Formula	Space group	System	Method	Remark	Result
monoclinic ZrO2	No. 14	Os atom occupying a Zr lattice site (Os_Zr), charge -3, spin 1/2, about C1 symmetry, nucleus: Zr with 7 O at 2.05 to 2.36 Å, 3.65 Å from the atom with the most spin	r2SCAN on HSE06 geometries	this charge is never the stable one	net spin on the atom (in its Voronoi cell) 0.005 electrons
4H-SiC	No. 186	C monovacancy neighboring a vanadium atom occupying a Si lattice site, 4H polytype, charge +2, spin 1/2, on the hexagonal site of C and the quasi-cubic site of Si, about Cs symmetry, nucleus: C with 3 Si at 1.88 to 1.90 Å and 1 V at 1.93 Å, 1.93 Å from the atom with the most spin, mean of 2 alike	r2SCAN on HSE06 geometries	-	net spin on the atom (in its Voronoi cell) -0.037 electrons
m-HfO2	-	vacancy-Nb pair (V_O–Nb_Hf), charge +2, spin 1/2, on the O site with 3 Hf at a mean 2.08 Å, about C1 symmetry, nucleus: Hf with 7 O at 2.04 to 2.30 Å, 3.48 Å from the atom with the most spin	HSE06 hybrid DFT	-	net spin on the atom (in its Voronoi cell) 0.004 electrons; net s spin on the atom (in its PAW sphere) 0.001 electrons; net d spin on the atom (in its PAW sphere) 0.002 electrons
diamond cubic Si	-	Sn-Pt pair (Sn_Si–Pt_Si), charge +1, spin 1/2, about Cs symmetry, nucleus: Pt with 3 Si at 2.34 to 2.35 Å and 1 Sn at 2.59 Å, part of the defect, 2.35 Å from the atom with the most spin	DD-PBE0 on HSE06 geometries	-	net spin on the atom (in its Voronoi cell) 0.172 electrons
ordered Hf0.5Zr0.5O2	No. 7	N-Ga pair (N_O–Ga_Hf), polar orthorhombic phase, Hf and Zr in alternate (001) planes, charge -1, spin 1/2, on the O site with 2 Hf and 1 Zr at a mean 2.11 Å, about C1 symmetry, nucleus: Hf with 6 O at 2.03 to 2.29 Å and 1 N at 2.22 Å, 2.22 Å from the atom with the most spin	HSE06 hybrid DFT	this charge is never the stable one	net spin on the atom (in its Voronoi cell) -0.007 electrons; net s spin on the atom (in its PAW sphere) -0.001 electrons; net p spin on the atom (in its PAW sphere) -0.001 electrons; net d spin on the atom (in its PAW sphere) -0.009 electrons
rutile SnO2	P42/mnm	Ir on Sn's site, charge +1, spin 1, about D2h symmetry, nucleus: Sn with 6 O at 2.06 to 2.08 Å, 5.87 Å from the atom with the most spin, mean of 4 alike	PBEsol on HSE06 geometries	-	net spin on the atom (in its Voronoi cell) 0.000 electrons
tetragonal GeO2	-	vacancy-Si pair (V_Ge–Si_Ge), charge -2, spin 1, about C1 symmetry, nucleus: O with 2 Ge at 1.90 to 1.91 Å, with the most spin	r2SCAN on HSE06 geometries	-	net spin on the atom (in its Voronoi cell) 0.801 electrons